First-principles data

Compound & Space group & Case & Functional & Remark & Vacancy trapping energy of interstitial fluorine neglecting zero-point energy (positive when trapping is favorable) [eV] & Trapping energy of interstitial fluorine at the vacancy (positive if trapping is favourable, including r2SCAN zero-point energy) [eV] \\
\hline
trigonal tantalum carbide (Ta₂C) & P-3m1 & F bound to the C vacancy, F next to 6 Ta & RPBE on rescaled r2SCAN geometries & not checked against measurements & 1.08 & 1.14 \\
hexagonal niobium boride (NbB₂) & P6/mmm & F bound to the Nb vacancy, F next to 1 B, host B displaced off the lattice sites & RPBE on rescaled r2SCAN geometries & not checked against measurements; the real crystal is probably full of vacancies, unlike this ideal one & 3.37 & 3.36 \\